Computed values

We ran r²SCAN on BeAlSiO3N [Pca21] and found that its largest eigenvalue of κ_lat (r2SCAN, phonon BTE, T = 300 K) is 25.43 W/m·K.

When Be8GeSi2As2Se7 [Pmm2] is calculated with r²SCAN, the largest eigenvalue of κ_lat (r2SCAN, phonon BTE, T = 300 K) is 62.29 W/m·K and the r2SCAN gain in phonon thermal conductivity at 300 K with all elements monoisotopic is 39.1 %.

When Al2SeO6 [P-31m] is calculated with r²SCAN, the largest eigenvalue of κ_lat (r2SCAN, phonon BTE, T = 300 K) is 43.04 W/m·K.

When ZrSnO4 [Cmmm] (temperature: 300, grain: 20) is calculated with r²SCAN, the largest eigenvalue of κ_lat (r2SCAN, phonon BTE, T = 300 K) is 39.37 W/m·K, the lattice contribution to the thermal conductivity at 300 K (directional average, single isotope per element, r2SCAN + BTE) is 30.34 W/m·K, the τ_4ph⁻¹/τ_tot⁻¹ for heat-carrying modes (r2SCAN-BTE, T = 300 K) is 3.7 %, the phonon MFP at 50% of cumulative κ_L at 300 K from the Boltzmann transport equation with r2SCAN is 63.7 nm, the κ_L along a at 300 K (BTE, r2SCAN) is 25.39 W/m·K and the r2SCAN lattice thermal conductivity κ_L in the b direction at 300 K from the phonon Boltzmann equation is 23.72 W/m·K.

We ran r²SCAN on Rb4SnO4 [P212121] (temperature: 300) and found that its largest eigenvalue of κ_lat (r2SCAN, phonon BTE, T = 300 K) is 0.52 W/m·K, its lattice contribution to the thermal conductivity at 300 K (directional average, single isotope per element, r2SCAN + BTE) is 0.49 W/m·K, its τ_4ph⁻¹/τ_tot⁻¹ for heat-carrying modes (r2SCAN-BTE, T = 300 K) is 16.0 %, its phonon MFP at 50% of cumulative κ_L at 300 K from the Boltzmann transport equation with r2SCAN is 7.3 nm, its κ_L along a at 300 K (BTE, r2SCAN) is 0.48 W/m·K and its r2SCAN lattice thermal conductivity κ_L in the b direction at 300 K from the phonon Boltzmann equation is 0.52 W/m·K.

When TlCu3In6GeTe13 [R3] (temperature: 300) is calculated with r2SCAN+rVV10, the largest eigenvalue of κ_lat (r2SCAN, phonon BTE, T = 300 K) is 0.26 W/m·K, the lattice contribution to the thermal conductivity at 300 K (directional average, single isotope per element, r2SCAN + BTE) is 0.25 W/m·K, the τ_4ph⁻¹/τ_tot⁻¹ for heat-carrying modes (r2SCAN-BTE, T = 300 K) is 27.0 %, the phonon MFP at 50% of cumulative κ_L at 300 K from the Boltzmann transport equation with r2SCAN is 2.3 nm, the κ_L along a at 300 K (BTE, r2SCAN) is 0.24 W/m·K and the r2SCAN lattice thermal conductivity κ_L in the b direction at 300 K from the phonon Boltzmann equation is 0.24 W/m·K.

We ran r2SCAN+rVV10 on ordered Sn0.5Ge0.5Te [Pm] and found that its largest eigenvalue of κ_lat (r2SCAN, phonon BTE, T = 300 K) is 2.93 W/m·K.

We ran r2SCAN+rVV10 on Sr3SnI2 [Fddd] and found that its largest eigenvalue of κ_lat (r2SCAN, phonon BTE, T = 300 K) is 0.58 W/m·K.